{"compound": "non-crystalline InGaZnO₄", "system": "O atom (bonded to 2 In and 2 Ga; 3.45 Å from the defect) at an O vacancy (charge +2; the missing O was bonded to 3 In and 1 Zn; nearest metals In at 2.2 Å, In at 2.4 Å, Zn at 2.5 Å, In at 2.5 Å and Zn at 3.1 Å)", "method": "DFT (r2SCAN)", "remark": "not checked against measurements; a learned potential made the glass; without the cell's charged background, about 0.2 eV higher per unit of positive charge; with the core hole its sign may differ", "initial-state O 1s core-level shift (CLS) from the mean O binding energy in the defect-free film [eV]": 0.28, "defect-induced initial-state shift in the O 1s binding energy of the same atom [eV]": 0.16}
{"compound": "α-cristobalite SiO₂(101) with a single-silanol density of 4.9 nm⁻²", "system": "band of the rock of CH3 bonded to C (mixed with the wag of CH2 bonded to C and Si; one mode per cell) at the reacting site after the step O-H* + Si(nPr)(OMe)3 → O-Si(nPr)(OMe)2* + MeOH, 1.6 nm² surface cell", "method": "DFT (PBEsol)", "remark": "such values missed their lab check in r2SCAN+rVV10; the product may have lower forms", "band position (harmonic approximation) [cm-1]": 998}